Simulation summary

compound; system; functional; remark; result
amorphous HfO2 with 6.7 OH per nm², carrying the product of WCl5 → WCl4* + Cl*; H2 adsorbed, 1.19 nm² cell; optB88-vdW//r2SCAN+rVV10; "not checked against measurements; one patch of a glass that a learned potential made"; non-dissociative adsorption energy (negative if bound) -0.04 eV
bare TiN(100) slab; "reaction 2 C2H5S* → C4H10S* + S* at a full inhibitor layer of ethanethiol (bound by EtSH → C2H5S* + ½ H2; 5.0 per nm²), 1.78 nm² cell"; optB88-vdW//r2SCAN+rVV10; r2SCAN+rVV10 missed its lab check on layers' densities and losses; activation energy 1.37 eV
bare Cu(111) surface; reaction Mo(PhEt)2 → MoC8H10* + C8H10* (Mo(PhEt)2 = bis(ethylbenzene)molybdenum), 1.48 nm² cell; rev-vdW-DF2//r2SCAN+rVV10; "not checked against measurements; a structure isn't fully relaxed"; ΔE_rxn (separated reactants → adsorbed products, surface annealed) -1.11 eV
bare Ru(0001) surface; "bis(ethylcyclopentadienyl)ruthenium adsorbed on a full inhibitor layer of (tert-butyl)(dimethylamino)dimethylsilane (bound by SiMe2(tBu)(NMe2) → SiC8H20N* + ½ H2; 1.9 per nm²), less one molecule per cell,, 1.57 nm² cell"; transition-state theory on optB88-vdW//r2SCAN+rVV10; "not checked against measurements; the inhibitors move aside, over an unknown barrier; with estimated vibrations"; "activation energy of non-dissociative desorption at 250 °C (Arrhenius) 1.78 eV; log10 of the rate constant for non-dissociative desorption in s⁻¹ at 150 °C -2.7; log10 of the rate constant for non-dissociative desorption in s⁻¹ at 250 °C 1.4; log10 of the rate constant for non-dissociative desorption in s⁻¹ at 350 °C 4.1"
bare W(110) surface; "reaction [C4H9S]* + Si(OH)(OtBu)3 → OH* + [C4H9S]Si(OtBu)3 (Si(OH)(OtBu)3 = tris(tert-butoxy)(hydroxy)silane) at a full inhibitor layer of butanethiol (bound by BuSH → C4H9S* + ½ H2; 6.1 per nm²), 1.48 nm² cell, gas at 10 Pa"; transition-state theory on r2SCAN+rVV10; "not checked against measurements; a surface atom is drawn up, over an unknown barrier; an inhibitor lifts off the surface, over an unknown barrier; from a constrained structure, not a true saddle; the final products' energy is unknown; with estimated vibrations"; "log10 of the net rate per site in s⁻¹ at 150 °C, for this reaction in the absence of competing ones -141.3; log10 of the net rate per site in s⁻¹ at 250 °C, for this reaction in the absence of competing ones -115.1; log10 of the net rate per site in s⁻¹ at 350 °C, for this reaction in the absence of competing ones -97.3"
SiOCH, modeled as methylated amorphous SiO₂ with 2.8 Si-CH₃ and 1.4 OH per nm²; bis(cyclopentadienyl)nickel adsorbed, 1.45 nm² cell; HSE06-D3(BJ)//r2SCAN+rVV10; "not checked against measurements; one patch of a glass that a learned potential made; the slab may have a lower form"; non-dissociative adsorption energy (negative if bound) -0.70 eV
bare Mo(110) surface; "reaction MoF6 → MoF4* + F* + F* at a full inhibitor layer of (dimethylamino)trimethylsilane (bound by SiMe3(NMe2) → SiC5H14N* + ½ H2; 2.0 per nm²), 1.54 nm² cell"; r2SCAN+rVV10; "other bonds change too; the inhibitors move aside, over an unknown barrier"; q_B(reacting F, TS) from Bader charge analysis -0.74 e
Si(110):H with one Si–H bond per top-layer atom; reaction Si-H* + Hf(MeCp)2Me(OMe) → Si-Hf(MeCp)2Me* + MeOH (Hf(MeCp)2Me(OMe) = methoxo(methyl)bis(methylcyclopentadienyl)hafnium), 1.25 nm² cell; r2SCAN+rVV10; the saddle may be that of another motion; "H–O separation at the saddle point for the bond that forms 0.97 Å; Hf–Si separation at the saddle point for the bond that forms 3.22 Å; Si–H separation at the saddle point for the bond that breaks 3.65 Å; lower bound on the imaginary frequency of the transition state 38 cm^-1"
OH-terminated amorphous Al₂O₃ (7.2 OH nm⁻²); "WOCl4 adsorbed on a full inhibitor layer of (dimethylamino)trimethylsilane (bound by SiMe3(NMe2) + H* → SiC3H9* + C2H7N; 2.7 per nm²), less one molecule per cell,, 1.11 nm² cell"; HSE06-D3(BJ)//r2SCAN+rVV10; "not checked against measurements; one patch of a glass that a learned potential made; the adsorbed precursor has a lower state, perhaps behind a barrier; the slab has a lower form"; non-dissociative adsorption energy (negative if bound) -1.53 eV